[DFT-PBEsol] As1 F5 Mg1 [Immm]: min. optical phonon freq. at Γ (imag. as negative) = -267.3 cm-1, average high-frequency dielectric constant = 2.726, directionally averaged long-wavelength refractive index = 1.651